[DFT-r2SCAN] amorphous Ga-Zn mixed oxide with a molar Ga-to-Zn ratio of 1:2, Zn atom (bonded to 4 O; 3.74 Å from the defect) at an O vacancy with one H 3.9 Å away (charge -1; as H on metal; the missing O was bonded to 1 Ga and 3 Zn; the metals nearest to the vacant site are Zn at 1.5 Å, Zn at 1.6 Å, Zn at 1.8 Å, Zn at 2.0 Å and Zn at 3.3 Å) (remark: not checked against measurements; a learned potential made the glass; metals trap two of the electrons, and in HSE06 such forms are almost never as stable as charge +1; without the cell's charged background, about 0.2 eV higher per unit of positive charge; with the core hole its sign may differ): initial-state Zn 1s core-level shift (CLS) from the mean Zn binding energy in the defect-free film = 0.06 eV, initial-state ΔBE(Zn 1s) vs. the same atom without the defect = 0.07 eV